Computed values

Meep, on r²SCAN with the gap of HSE06 gives OsGaAl [No. 43] (gap: HSE06, wavelength: 310, period: 100, width: 30, height: 150) a wire grid polarizer contrast ratio at 310 nm of 49.1 dB and a WGP transmittance at 310 nm of 46 %.